rev-vdW-DF2 run on HfVS3Se, sheet, on the lattice of HfSnS3Se finished: density of states within about 0.2 eV of the Fermi energy = 0.459 states/eV per atom, spin polarization P close to the Fermi level = 99.94 %, highest spin moment of any atom = 1.114 μ_B
WC run on CoNiSi2 [Pmm2, no. 25] finished: density of states within about 0.2 eV of the Fermi energy = 0.385 states/eV per atom, mean Fermi speed = 3.803 10⁵ m/s, spin polarization P close to the Fermi level = -22.88 %, highest spin moment of any atom = 0.293 μ_B
PBEsol run on HgZnGaSb2 [P2/m, no. 10] finished: density of states within about 0.2 eV of the Fermi energy = 0.423 states/eV per atom
r2SCAN run on LaAg2 [Imma, no. 74], +1% (010) biaxial strain finished: density of states within about 0.2 eV of the Fermi energy = 0.818 states/eV per atom, strain-induced change in total energy = 1.734 meV atom⁻¹, mean in-plane stress σ_∥ (positive = tensile) = 0.983 GPa
PBE run on GeSn4C [Imm2, no. 44] finished: density of states within about 0.2 eV of the Fermi energy = 0.317 states/eV per atom
LDA run on La3Tl [Pm-3m, no. 221], (001)-plane biaxial strain: +2.4%, cell clamped out of plane finished: density of states within about 0.2 eV of the Fermi energy = 1.502 states/eV per atom, mean Fermi speed = 2.543 10⁵ m/s
PBE+D3 run on AgCd [Pm-3m] finished: density of states within about 0.2 eV of the Fermi energy = 0.252 states/eV per atom, mean Fermi speed = 15.63 10⁵ m/s
PW91 run on TiSnSe4, sheet, +1.6% biaxial strain in its plane (remark: doubtful) finished: density of states within about 0.2 eV of the Fermi energy = 0.254 states/eV per atom
PBE run on CuFeCoAu [Pmm2, no. 25], (001)-plane biaxial strain: +1.6%, cell clamped out of plane finished: density of states within about 0.2 eV of the Fermi energy = 0.601 states/eV per atom, mean Fermi speed = 4.203 10⁵ m/s, spin polarization P close to the Fermi level = -43.74 %, highest spin moment of any atom = 2.898 μ_B, mean in-plane stress σ_∥ (positive = tensile) = 4.776 GPa
PBE run on EuGe2-type barium disilicide, -1.5% (0001) biaxial strain finished: density of states within about 0.2 eV of the Fermi energy = 0.308 states/eV per atom, mean Fermi speed = 5.541 10⁵ m/s, strain-induced change in total energy = 4.689 meV atom⁻¹, mean in-plane stress σ_∥ (positive = tensile) = -2.009 GPa
LDA run on BaMo2As2 [I4/mmm, no. 139] finished: density of states within about 0.2 eV of the Fermi energy = 0.696 states/eV per atom
WC run on CoNiAl2 [P2/m], -0.75% biaxial strain in the (010) plane finished: density of states within about 0.2 eV of the Fermi energy = 0.714 states/eV per atom, mean Fermi speed = 3.423 10⁵ m/s, spin polarization P close to the Fermi level = -26.95 %, highest spin moment of any atom = 0.531 μ_B